At the HSE12 level, the (10-10) surface of Pb2Sn2SeTe3 [R-3m] (5.1 Å film) shows a calculated bandgap of 0.87 eV. According to r2SCAN+rVV10, Al₃As₂Sb (100) [Pmn2₁] (12.4 Å film) has a calculated bandgap of 1.21 eV. At the HSE06 level, RhLaGeO (100) [P4/nmm] (8.2 Å film) shows a calculated bandgap of 0.16 eV. According to GW (G₀W₀@HSE06), InAl₄As₂Sb₃ [Cm] has a calculated bandgap of 1.77 eV. At the HSE12 level, BiPd₃ (100) [Pmma] (21.1 Å film) shows a calculated bandgap of 0.00 eV. At the PBEsol level, the (10-10) surface of Zr2NiZn3 [P63/mmc] (4.4 Å film) shows a calculated bandgap of 0.00 eV. At the HSE06 level, gallium(I) tetrachloroaluminate (001) [P2₁/c] (9.4 Å film) shows a calculated bandgap of 5.36 eV. At the vdW-DF3-opt1 level, scheelite-type hafnium germanate shows a calculated bandgap of 4.29 eV. According to HSE06, GaCu₂RhSc₄ (10-10) [R-3m] (6.6 Å film) has a calculated bandgap of 0.00 eV. At the PBEsol level, Ag₃Ti₂ (110) [P4/nmm] (7.1 Å film) shows a calculated bandgap of 0.00 eV. According to HSE06, the (010) surface of MgSc6Cu5 [Cmmm] (20.8 Å film) has a calculated bandgap of 0.00 eV. At the HSE06 level, indium(I) selenide (10-11) [P-3m1] (8.9 Å film) shows a calculated bandgap of 0.00 eV. At the HSE06 level, Zn₄RhIrCa₂ [Amm2] shows a calculated bandgap of 0.00 eV. According to PBEsol, ZrMg (100) [P4/nmm] (9.2 Å film) has a calculated bandgap of 0.00 eV. According to rSCAN, Hg₂Cd₂MgSe₅ [I-4m2] has a calculated bandgap of 0.48 eV. According to HISS, LaMgNO [Pca2₁] has a calculated bandgap of 2.97 eV.